DFT results

In the lab, PbSe (rocksalt, Fm-3m) shows a smallest direct gap of 0.29 eV (300 K, direct). sX-LDA gives PbSe [P6₃/mmc, #194] (remark: doubtful: the gap is so narrow that the bands may be crossed or inverted) a computed smallest direct gap of 0.030 eV.
DFT (PBEsol) gives I(Te) in Be₂SeTe [I-42d, #122] (1/16 substitution) (remark: doubtful) a substitution energy of 1.43 eV.
r²SCAN+D3(BJ) predicts that IrSnS₄ [C2/m, #12] has a lattice constant a of 11.00 Å, a lattice constant b of 3.574 Å, a lattice constant c of 6.307 Å, a density of 5.998 g/cm³, a mean distance to the nearest neighbour of 2.395 Å and a β of the conventional cell of 101.3 °.
DFT (PBEsol) predicts that EuRh₂Ge₂ (100) [I4/mmm, #139] (slab thickness = 4.1 Å) has a work function of 4.17 eV.
DFT-LDA gives As(P) in Sc₆P₂Te₃S [P-1, #2] (1/6 substitution) (remark: doubtful: it includes the strain energy of another functional's geometry) a substitution energy of 0.40 eV.
v2-sregTM gives Mg5RhAg [P4/mmm] a density of states within about 0.4 eV of the Fermi level of 0.410 states/eV per atom.
r²SCAN+SOC gives LaTaSi₃ (11-20) [P6₃/mmc, #194] (slab thickness = 12.4 Å) a density of states within about 0.2 eV of the Fermi level of 0.558 states/eV per atom.
DFT (PBEsol) gives InBiO₂ (10-10) [P6₃/mmc, #194] (slab thickness = 8.7 Å) (remark: doubtful) a work function of 4.29 eV.
TASK predicts that ScIr₂Ga₄ [R-3m, #166] has a density of states within about 0.2 eV of the Fermi level of 0.385 states/eV per atom.
HISS gives Pd₂AgS₃ [P-3m1, #164] a computed widest gap near the Fermi level of 0.994 eV and a computed gap between filled and empty levels of 0.994 eV.
DFT (PBEsol) gives the (110) surface of NbWMo2 [F-43m] (9.0 Å film) (remark: doubtful) a density of states within about 0.2 eV of the Fermi level of 0.730 states/eV per atom.
DFT (PBEsol) predicts that FeCoPt [Imm2, #44] has a bulk modulus of 229 GPa.
HSEsol gives BaMg₂AuSi (100) [I4mm, #107] (slab thickness = 9.1 Å) a computed band gap of 0.00 eV.
r²SCAN+D3(BJ)-ATM predicts that Nb(Te) (site 1 of 2) in YAgTe₂O₈ [I-4, #82] (1/8 substitution) has a substitution energy of -5.87 eV.
PET-OMat-S (machine-learned potential) gives Pb₈Mg₂Te₅SSe₄ [Amm2, #38] a highest zone-centre vibration of the computed cell of 274.5 cm⁻¹.
DFT-LDA gives Bi(Ge) (next to 2 Ge and 2 Sn) in SnGe [Cm, #8] (1/18 substitution) (remark: doubtful: it includes the strain energy of another functional's geometry) a substitution energy of 0.55 eV.
hybrid DFT (HSE06) predicts that neutral V(Fe) in FeAl₂ [Fd-3m, #227] (supercell of 24 atoms, under aluminum-rich conditions) (remark: doubtful: it includes the strain energy of another functional's geometry) has a formation energy of -3.05 eV.
DFT (PBEsol) gives AgNiO₂ (001) [C2/c, #15] (slab thickness = 9.9 Å) a density of states within about 0.2 eV of the Fermi level of 0.347 states/eV per atom, a spin polarisation near the Fermi level of 29.65 % and a largest spin moment on one atom of 0.684 μB.
DFT (r2SCAN) gives orthorhombic KCNS (010) (slab thickness = 6.6 Å) an ionization energy of 6.39 eV.
DFT (r2SCAN) predicts that beta-BiNbO₄ has a formation energy of -2.30 eV per atom.
rev-vdW-DF2 gives neutral V(Pt) in BaPtZn [P6₃/mmc, #194] (24-atom supercell, referenced to the pure elements) (remark: doubtful: it includes the strain energy of another functional's geometry) a formation energy of 1.87 eV.
HSE12s predicts that Ti₆O₂N [P4₂/mnm, #136] has a computed band gap of 0.00 eV.
mBEEF predicts that Cs₅HBr₄ [I4/mmm, #139] (remark: doubtful: it includes the strain energy of another functional's geometry) has a formation energy of -1.73 eV per atom.
DFT (PBEsol) gives a neutral In-on-La antisite in La2Pd4InAl3 [C222] (30-atom cell, from the pure elements) a formation energy of 2.25 eV.
DFT (PBEsol) gives CsC₈ [P6/mmm, #191] a volume of 13.9 Å³ per atom.
DD-RSH-CAM gives I substituting for Se (site 1 of 3) in Cs2GeSe3 [C2/m] (1 in 18) a computed gap between filled and empty levels of 1.696 eV, a net spin moment of the cell of 1 μB and a largest spin moment on one atom of 0.151 μB.
DFT (PBEsol) predicts that a neutral vanadium self-interstitial in Ta₂VO₆ [P-31m, #162] (periodic cell with 27 atoms) (remark: doubtful: the moment doesn't fit the electron count, so bands are partly filled on this k-mesh) has a net spin moment of the cell of 5.619 μB and a largest spin moment on one atom of 2.027 μB.
hybrid DFT (HSE06) predicts that WRh₃ (10-11) [P6₃/mmc, #194] (slab thickness = 15.9 Å) has a work function of 4.65 eV.
r²SCAN+D3(BJ) gives Nb₂WSe₂S₄ [Cm, #8] a volume of 20.1 Å³ per atom.
DFT (r2SCAN) gives Mg₂CuAs₂O₈ (001) [P-1, #2] (slab thickness = 12.4 Å) a surface energy of 0.53 J/m².
DFT (r2SCAN) gives neutral Mgᵢ in MgFe₂P₂O₈ [P1, #1] (26-atom supercell, referenced to the pure elements) (remark: doubtful: it includes the strain energy of another functional's geometry) a formation energy of -1.00 eV.
r²SCAN+SOC gives Re(Au) in α-TiAu (1/16 substitution) (remark: doubtful: it includes the strain energy of another functional's geometry) a substitution energy of 1.80 eV.